{"formula": "AsSc₅Se₄", "sg": "No. 71", "xc": "r²SCAN", "r2SCAN resistivity of a square wire of width 8 nm at 300 K, including any spin-orbit correction [micro-ohm cm]": 46.1, "Drude momentum relaxation time of electrons at 300 K in r2SCAN, with any spin-orbit coupling correction included [fs]": 4.8, "r2SCAN Ziman electron-phonon resistivity at 77 K, SOC-corrected where applicable [micro-ohm cm]": 6.43, "r2SCAN plasma energy including any spin-orbit correction [eV]": 5.21, "phonon-limited TCR at 300 K [% per K]": 0.355, "maximum-to-minimum directional resistivity ratio from r2SCAN with any spin-orbit coupling correction": 1.09}
{"formula": "Ti4C3N", "sg": "R-3m", "xc": "r²SCAN", "r2SCAN resistivity of a square wire of width 8 nm at 300 K, including any spin-orbit correction [micro-ohm cm]": 30.3, "Drude momentum relaxation time of electrons at 300 K in r2SCAN, with any spin-orbit coupling correction included [fs]": 18.1, "r2SCAN Ziman electron-phonon resistivity at 77 K, SOC-corrected where applicable [micro-ohm cm]": 0.58, "r2SCAN plasma energy including any spin-orbit correction [eV]": 4.42, "phonon-limited TCR at 300 K [% per K]": 0.522, "maximum-to-minimum directional resistivity ratio from r2SCAN with any spin-orbit coupling correction": 1.67}
{"formula": "CMo₂", "sg": "No. 162", "xc": "r²SCAN", "r2SCAN resistivity of a square wire of width 8 nm at 300 K, including any spin-orbit correction [micro-ohm cm]": 58.9, "Drude momentum relaxation time of electrons at 300 K in r2SCAN, with any spin-orbit coupling correction included [fs]": 4.6, "r2SCAN Ziman electron-phonon resistivity at 77 K, SOC-corrected where applicable [micro-ohm cm]": 6.62, "r2SCAN plasma energy including any spin-orbit correction [eV]": 4.69, "phonon-limited TCR at 300 K [% per K]": 0.391, "maximum-to-minimum directional resistivity ratio from r2SCAN with any spin-orbit coupling correction": 1.03}
{"formula": "Ca₂SrZn₂", "sg": "No. 65", "xc": "r²SCAN", "r2SCAN resistivity of a square wire of width 8 nm at 300 K, including any spin-orbit correction [micro-ohm cm]": 20.5, "electron mean free time in the Drude model at 300 K [fs]": 12.95, "r2SCAN Ziman electron-phonon resistivity at 77 K, SOC-corrected where applicable [micro-ohm cm]": 4.09, "r2SCAN plasma frequency [eV]": 4.29, "relative increase in electron-phonon resistivity with temperature at 300 K in r²SCAN (spin-orbit correction included, if any) [% per K]": 0.347, "maximum-to-minimum directional resistivity ratio from r2SCAN with any spin-orbit coupling correction": 2.84}
{"formula": "CdNa", "sg": "No. 227", "xc": "r²SCAN", "r2SCAN resistivity of a square wire of width 8 nm at 300 K, including any spin-orbit correction [micro-ohm cm]": 30.5, "Drude momentum relaxation time of electrons at 300 K in r2SCAN, with any spin-orbit coupling correction included [fs]": 9.0, "resistivity due to phonon scattering at 77 K, calculated with Ziman's formula [micro-ohm cm]": 3.37, "r2SCAN plasma energy including any spin-orbit correction [eV]": 6.05, "relative increase in electron-phonon resistivity with temperature at 300 K in r²SCAN (spin-orbit correction included, if any) [% per K]": 0.340, "maximum-to-minimum directional resistivity ratio from r2SCAN with any spin-orbit coupling correction": 1.00}
{"formula": "Ni₂P₃Ti₄", "sg": "No. 38", "xc": "r²SCAN", "r2SCAN resistivity of a square wire of width 8 nm at 300 K, including any spin-orbit correction [micro-ohm cm]": 67.3, "Drude momentum relaxation time of electrons at 300 K in r2SCAN, with any spin-orbit coupling correction included [fs]": 14.6, "r2SCAN Ziman electron-phonon resistivity at 77 K, SOC-corrected where applicable [micro-ohm cm]": 7.24, "r2SCAN plasma energy including any spin-orbit correction [eV]": 2.11, "relative increase in electron-phonon resistivity with temperature at 300 K in r²SCAN (spin-orbit correction included, if any) [% per K]": 0.401, "maximum-to-minimum directional resistivity ratio from r2SCAN with any spin-orbit coupling correction": 2.20}
{"formula": "Cu₈PdSc₃", "sg": "No. 156", "xc": "r²SCAN", "r2SCAN resistivity of a square wire of width 8 nm at 300 K, including any spin-orbit correction [micro-ohm cm]": 47.8, "Drude momentum relaxation time of electrons at 300 K in r2SCAN, with any spin-orbit coupling correction included [fs]": 12.5, "r2SCAN Ziman electron-phonon resistivity at 77 K, SOC-corrected where applicable [micro-ohm cm]": 6.03, "r2SCAN plasma energy including any spin-orbit correction [eV]": 3.13, "phonon-limited TCR at 300 K [% per K]": 0.364, "maximum-to-minimum directional resistivity ratio from r2SCAN with any spin-orbit coupling correction": 1.57}
{"formula": "S₂Sc₄Se₃", "sg": "No. 12", "xc": "r²SCAN", "r2SCAN resistivity of a square wire of width 8 nm at 300 K, including any spin-orbit correction [micro-ohm cm]": 71.1, "Drude momentum relaxation time of electrons at 300 K in r2SCAN, with any spin-orbit coupling correction included [fs]": 9.4, "r2SCAN Ziman electron-phonon resistivity at 77 K, SOC-corrected where applicable [micro-ohm cm]": 7.16, "r2SCAN plasma frequency [eV]": 3.17, "relative increase in electron-phonon resistivity with temperature at 300 K in r²SCAN (spin-orbit correction included, if any) [% per K]": 0.371, "maximum-to-minimum directional resistivity ratio from r2SCAN with any spin-orbit coupling correction": 1.32}
{"formula": "Nb₁₃Pd₃", "sg": "No. 38", "xc": "r²SCAN", "r2SCAN resistivity of a square wire of width 8 nm at 300 K, including any spin-orbit correction [micro-ohm cm]": 50.5, "Drude momentum relaxation time of electrons at 300 K in r2SCAN, with any spin-orbit coupling correction included [fs]": 7.2, "r2SCAN Ziman electron-phonon resistivity at 77 K, SOC-corrected where applicable [micro-ohm cm]": 6.43, "r2SCAN plasma energy including any spin-orbit correction [eV]": 4.05, "relative increase in electron-phonon resistivity with temperature at 300 K in r²SCAN (spin-orbit correction included, if any) [% per K]": 0.362, "ρ_max/ρ_min over crystal directions": 1.16}
{"formula": "L12 AlCu₃", "sg": "No. 221", "xc": "r²SCAN", "r2SCAN resistivity of a square wire of width 8 nm at 300 K, including any spin-orbit correction [micro-ohm cm]": 12.7, "electron mean free time in the Drude model at 300 K [fs]": 15.0, "r2SCAN Ziman electron-phonon resistivity at 77 K, SOC-corrected where applicable [micro-ohm cm]": 0.61, "r2SCAN plasma frequency [eV]": 9.05, "relative increase in electron-phonon resistivity with temperature at 300 K in r²SCAN (spin-orbit correction included, if any) [% per K]": 0.366, "maximum-to-minimum directional resistivity ratio from r2SCAN with any spin-orbit coupling correction": 1.00}
{"formula": "GeNi₂Sr", "sg": "No. 194", "xc": "r²SCAN", "r2SCAN resistivity of a square wire of width 8 nm at 300 K, including any spin-orbit correction [micro-ohm cm]": 13.8, "Drude momentum relaxation time of electrons at 300 K in r2SCAN, with any spin-orbit coupling correction included [fs]": 14.7, "r2SCAN Ziman electron-phonon resistivity at 77 K, SOC-corrected where applicable [micro-ohm cm]": 1.97, "r2SCAN plasma energy including any spin-orbit correction [eV]": 5.39, "phonon-limited TCR at 300 K [% per K]": 0.356, "maximum-to-minimum directional resistivity ratio from r2SCAN with any spin-orbit coupling correction": 15.59}
{"formula": "MgSr₃Zn₃", "sg": "No. 44", "case": "spin-orbit: if heavy", "xc": "r²SCAN", "r2SCAN resistivity of a square wire of width 8 nm at 300 K, including any spin-orbit correction [micro-ohm cm]": 40.2}
{"formula": "N₄Sc₅", "sg": "No. 166", "xc": "r²SCAN", "r2SCAN resistivity of a square wire of width 8 nm at 300 K, including any spin-orbit correction [micro-ohm cm]": 51.9, "Drude momentum relaxation time of electrons at 300 K in r2SCAN, with any spin-orbit coupling correction included [fs]": 21.7, "resistivity due to phonon scattering at 77 K, calculated with Ziman's formula [micro-ohm cm]": 1.64, "r2SCAN plasma energy including any spin-orbit correction [eV]": 2.47, "relative increase in electron-phonon resistivity with temperature at 300 K in r²SCAN (spin-orbit correction included, if any) [% per K]": 0.480, "maximum-to-minimum directional resistivity ratio from r2SCAN with any spin-orbit coupling correction": 5.38}
{"formula": "Nb3Rh7", "sg": "Cmmm", "case": "spin-orbit: if heavy", "xc": "r²SCAN", "r2SCAN resistivity of a square wire of width 8 nm at 300 K, including any spin-orbit correction [micro-ohm cm]": 23.3}
{"formula": "Co3NiSi8", "sg": "Pm-3m", "xc": "r²SCAN", "r2SCAN resistivity of a square wire of width 8 nm at 300 K, including any spin-orbit correction [micro-ohm cm]": 23.3, "Drude momentum relaxation time of electrons at 300 K in r2SCAN, with any spin-orbit coupling correction included [fs]": 16.4, "r2SCAN Ziman electron-phonon resistivity at 77 K, SOC-corrected where applicable [micro-ohm cm]": 0.70, "r2SCAN plasma energy including any spin-orbit correction [eV]": 5.91, "relative increase in electron-phonon resistivity with temperature at 300 K in r²SCAN (spin-orbit correction included, if any) [% per K]": 0.423, "maximum-to-minimum directional resistivity ratio from r2SCAN with any spin-orbit coupling correction": 1.00}
{"formula": "ordered Sc₁.₅Ga₀.₅N", "sg": "No. 194", "xc": "r²SCAN", "r2SCAN resistivity of a square wire of width 8 nm at 300 K, including any spin-orbit correction [micro-ohm cm]": 46.7, "Drude momentum relaxation time of electrons at 300 K in r2SCAN, with any spin-orbit coupling correction included [fs]": 6.2, "resistivity due to phonon scattering at 77 K, calculated with Ziman's formula [micro-ohm cm]": 10.99, "r2SCAN plasma energy including any spin-orbit correction [eV]": 4.01, "relative increase in electron-phonon resistivity with temperature at 300 K in r²SCAN (spin-orbit correction included, if any) [% per K]": 0.350, "maximum-to-minimum directional resistivity ratio from r2SCAN with any spin-orbit coupling correction": 13.31}
{"formula": "Ti5Si", "sg": "R32", "xc": "r²SCAN", "r2SCAN resistivity of a square wire of width 8 nm at 300 K, including any spin-orbit correction [micro-ohm cm]": 87.9, "Drude momentum relaxation time of electrons at 300 K in r2SCAN, with any spin-orbit coupling correction included [fs]": 9.0, "r2SCAN Ziman electron-phonon resistivity at 77 K, SOC-corrected where applicable [micro-ohm cm]": 9.42, "r2SCAN plasma energy including any spin-orbit correction [eV]": 2.64, "phonon-limited TCR at 300 K [% per K]": 0.381, "maximum-to-minimum directional resistivity ratio from r2SCAN with any spin-orbit coupling correction": 1.45}
{"formula": "AsSc₂Se", "sg": "No. 12", "case": "spin-orbit: if heavy", "xc": "r²SCAN", "r2SCAN resistivity of a square wire of width 8 nm at 300 K, including any spin-orbit correction [micro-ohm cm]": 37.9, "ρph(300 K) × density [μΩ cm g/cm³]": 97.5}
{"formula": "Ca₄Ga₃Si", "sg": "No. 25", "xc": "r²SCAN", "r2SCAN resistivity of a square wire of width 8 nm at 300 K, including any spin-orbit correction [micro-ohm cm]": 45.8, "Drude momentum relaxation time of electrons at 300 K in r2SCAN, with any spin-orbit coupling correction included [fs]": 11.5, "r2SCAN Ziman electron-phonon resistivity at 77 K, SOC-corrected where applicable [micro-ohm cm]": 8.03, "r2SCAN plasma energy including any spin-orbit correction [eV]": 2.99, "relative increase in electron-phonon resistivity with temperature at 300 K in r²SCAN (spin-orbit correction included, if any) [% per K]": 0.357, "ρ_max/ρ_min over crystal directions": 4.72}
{"formula": "As₃In₄Se", "sg": "No. 121", "xc": "r²SCAN", "r2SCAN resistivity of a square wire of width 8 nm at 300 K, including any spin-orbit correction [micro-ohm cm]": 65.9, "Drude momentum relaxation time of electrons at 300 K in r2SCAN, with any spin-orbit coupling correction included [fs]": 11.3, "r2SCAN Ziman electron-phonon resistivity at 77 K, SOC-corrected where applicable [micro-ohm cm]": 7.07, "r2SCAN plasma energy including any spin-orbit correction [eV]": 3.51, "relative increase in electron-phonon resistivity with temperature at 300 K in r²SCAN (spin-orbit correction included, if any) [% per K]": 0.348, "maximum-to-minimum directional resistivity ratio from r2SCAN with any spin-orbit coupling correction": 1.13}
{"formula": "Zr2NbGe2", "sg": "P4/mbm", "xc": "r²SCAN", "r2SCAN resistivity of a square wire of width 8 nm at 300 K, including any spin-orbit correction [micro-ohm cm]": 44.2, "Drude momentum relaxation time of electrons at 300 K in r2SCAN, with any spin-orbit coupling correction included [fs]": 21.8, "r2SCAN Ziman electron-phonon resistivity at 77 K, SOC-corrected where applicable [micro-ohm cm]": 2.41, "r2SCAN plasma energy including any spin-orbit correction [eV]": 3.50, "phonon-limited TCR at 300 K [% per K]": 0.371, "maximum-to-minimum directional resistivity ratio from r2SCAN with any spin-orbit coupling correction": 1.13}
{"formula": "Nb₄Pd₅", "sg": "No. 139", "xc": "r²SCAN", "r2SCAN resistivity of a square wire of width 8 nm at 300 K, including any spin-orbit correction [micro-ohm cm]": 82.0, "Drude momentum relaxation time of electrons at 300 K in r2SCAN, with any spin-orbit coupling correction included [fs]": 5.8, "r2SCAN Ziman electron-phonon resistivity at 77 K, SOC-corrected where applicable [micro-ohm cm]": 13.88, "r2SCAN plasma energy including any spin-orbit correction [eV]": 3.25, "relative increase in electron-phonon resistivity with temperature at 300 K in r²SCAN (spin-orbit correction included, if any) [% per K]": 0.354, "maximum-to-minimum directional resistivity ratio from r2SCAN with any spin-orbit coupling correction": 1.18}
{"formula": "osbornite (NTi)", "xc": "r²SCAN", "r2SCAN resistivity of a square wire of width 8 nm at 300 K, including any spin-orbit correction [micro-ohm cm]": 21.1, "Drude momentum relaxation time of electrons at 300 K in r2SCAN, with any spin-orbit coupling correction included [fs]": 4.8, "resistivity due to phonon scattering at 77 K, calculated with Ziman's formula [micro-ohm cm]": 1.19, "r2SCAN plasma energy including any spin-orbit correction [eV]": 7.86, "relative increase in electron-phonon resistivity with temperature at 300 K in r²SCAN (spin-orbit correction included, if any) [% per K]": 0.435, "maximum-to-minimum directional resistivity ratio from r2SCAN with any spin-orbit coupling correction": 1.00}
{"formula": "COTi₄", "sg": "No. 109", "xc": "r²SCAN", "r2SCAN resistivity of a square wire of width 8 nm at 300 K, including any spin-orbit correction [micro-ohm cm]": 33.1, "Drude momentum relaxation time of electrons at 300 K in r2SCAN, with any spin-orbit coupling correction included [fs]": 17.7, "r2SCAN Ziman electron-phonon resistivity at 77 K, SOC-corrected where applicable [micro-ohm cm]": 2.73, "r2SCAN plasma energy including any spin-orbit correction [eV]": 2.72, "relative increase in electron-phonon resistivity with temperature at 300 K in r²SCAN (spin-orbit correction included, if any) [% per K]": 0.444, "maximum-to-minimum directional resistivity ratio from r2SCAN with any spin-orbit coupling correction": 2.32}